- Ca2Co3Cd (R-3m): HSEsol density of states N(E) averaged over approximately E_F ± 0.2 eV 0.307 states/eV per atom, spin polarization P close to the Fermi level 54.34 %, largest local magnetic moment (spin contribution) 1.953 μ_B
- Ba2NbMoO6 (Fm-3m), at 10 GPa: PBEsol (remark: not the ground state) density of states N(E) averaged over approximately E_F ± 0.2 eV 0.337 states/eV per atom, spin polarization P close to the Fermi level 7.20 %
- Co4PtRh3 (R3m): r2SCAN density of states N(E) averaged over approximately E_F ± 0.2 eV 1.086 states/eV per atom, spin polarization P close to the Fermi level -43.71 %, largest local magnetic moment (spin contribution) 2.126 μ_B
- SrCuSb (P63/mmc): WC density of states N(E) averaged over approximately E_F ± 0.2 eV 0.161 states/eV per atom
- PdInSn (R3m): r2SCAN density of states N(E) averaged over approximately E_F ± 0.2 eV 0.419 states/eV per atom, Fermi velocity averaged over the Fermi surface 7.662 10⁵ m/s
- ordered Sc3Mg0.5Zn0.5N (R32): AM05 (remark: doubtful: the average over energy may be far from the value at the Fermi level itself, and can even change the other way) density of states N(E) averaged over approximately E_F ± 0.2 eV 0.967 states/eV per atom
- NbWMo4 (Cmmm): r2SCAN density of states N(E) averaged over approximately E_F ± 0.2 eV 0.473 states/eV per atom, VRH shear modulus G 119.5 GPa, polycrystalline Young's modulus (Hill) 311.7 GPa, Voigt-Reuss-Hill Poisson ratio ν_VRH 0.304, longitudinal wave speed c_L in a polycrystal 6.096 km s⁻¹, aggregate shear-wave velocity V_S 3.236 km s⁻¹
- RuB (Immm): r2SCAN+SOC density of states N(E) averaged over approximately E_F ± 0.2 eV 0.296 states/eV per atom, Fermi velocity averaged over the Fermi surface 6.471 10⁵ m/s
- Al2B2P3Sb (P3m1): LDA density of states N(E) averaged over approximately E_F ± 0.2 eV 0.183 states/eV per atom
- Ni3Sn2Sb (P4/mmm): LDA (remark: doubtful) density of states N(E) averaged over approximately E_F ± 0.2 eV 0.458 states/eV per atom
- TaBAsO (P4/nmm), on the lattice of VBAsO: PBEsol+SOC density of states N(E) averaged over approximately E_F ± 0.2 eV 0.674 states/eV per atom
- Ta5Os (P4/mmm): r2SCAN density of states N(E) averaged over approximately E_F ± 0.2 eV 0.668 states/eV per atom, VRH shear modulus G 87.70 GPa, polycrystalline Young's modulus (Hill) 233.9 GPa, C11 340.3 GPa, C12 201.2 GPa, C13 179.7 GPa
- Ga4NP2Sb (P3m1): HSE06 density of states N(E) averaged over approximately E_F ± 0.2 eV 0.077 states/eV per atom
- SnBiS (C2/m): rev-vdW-DF2 density of states N(E) averaged over approximately E_F ± 0.2 eV 0.242 states/eV per atom
- A15 Nb3Ge, -1.5% biaxial strain parallel to (111): WC (remark: doubtful: the cells may differ in a second way, such as a distortion that only some of them made, so their differences needn't come from the stated change) density of states N(E) averaged over approximately E_F ± 0.2 eV 1.276 states/eV per atom
- YRuPO (P4/nmm), -1% biaxial strain in the (001) plane: HISS density of states N(E) averaged over approximately E_F ± 0.2 eV 0.166 states/eV per atom
- Y2TiIrSi2 (P-4m2), using the Y2TiCoSi2 cell parameters: WC density of states N(E) averaged over approximately E_F ± 0.2 eV 1.109 states/eV per atom
- Ba3Ag3AuIn2 (Cm), +0.5% biaxial strain parallel to (100): LDA density of states N(E) averaged over approximately E_F ± 0.2 eV 0.646 states/eV per atom
- TaPt6Sn (P4/mmm), -4.5% biaxial strain parallel to (001): LDA density of states N(E) averaged over approximately E_F ± 0.2 eV 0.647 states/eV per atom
- BaRu2Ge2 (Fddd): PBEsol density of states N(E) averaged over approximately E_F ± 0.2 eV 0.293 states/eV per atom
- Zr2Cu3AgSn4 (C222): r2SCAN density of states N(E) averaged over approximately E_F ± 0.2 eV 0.409 states/eV per atom
- W3Ru3AgAl (Pmm2): HSE06 density of states N(E) averaged over approximately E_F ± 0.2 eV 0.611 states/eV per atom
- NiMgAs (F-43m): r2SCAN density of states N(E) averaged over approximately E_F ± 0.2 eV 0.518 states/eV per atom, Fermi velocity averaged over the Fermi surface 5.848 10⁵ m/s, VRH shear modulus G 43.01 GPa, polycrystalline Young's modulus (Hill) 113.4 GPa, C11 160.2 GPa, C12 76.10 GPa
- Pd8AgAu (P2/m): SCAN density of states N(E) averaged over approximately E_F ± 0.2 eV 1.652 states/eV per atom